Q: What does r²SCAN ΔSCF on r²SCAN+rVV10 geometries give for a surface O atom (bonded to H and Hf, and to Ga of the adsorbate; accepting an H bond from O; 0.3 Å below the adsorbate-free surface's top heavy atom) beside the adsorbed product of the step O-H* + GaMe3 → O-GaMe2* + CH4 on hydroxylated monoclinic HfO2(-111), with 2.3 terminal OH, 2.3 bridging OH and 2.3 H2O per nm² (coverage 0.76 per nm²) (remark: its lab check passed, but had no case like this; the product may have lower forms)?
A: The core-level O 1s binding energy (from the vacuum level of the adsorbate-free surface, calibrated to one measured line) is 536.64 eV, the core-level O 1s binding-energy shift (relative to the substrate's own line) is 1.90 eV, the initial-state part of the O 1s shift (relative to the substrate's own line) is 0.93 eV and the final-state (screening) part of the O 1s shift (relative to the substrate's own line) is 0.97 eV.